Computed values

crystal & space group & method & Drude plasma frequency [eV] & Fermi-surface rms average of vF [×10⁵ m/s] & ρλ [×10⁻¹⁶ Ω m²] & smallest principal plasma frequency [eV] & plasma frequency along the direction where it is highest [eV] & ρ0λ along the best axis [×10⁻¹⁶ Ω m²] \\
\hline
Co2La6Mg & C2/m, monoclinic & r2SCAN & 2.43 & 2.86 & 25.7 & 2.07 & 2.60 & 22.5 \\
NdSb2 (neodymium diantimonide) & Cmce, orthorhombic & r2SCAN+rVV10 & 3.71 & 7.68 & 31.9 & 1.01 & 5.24 & 17.3 \\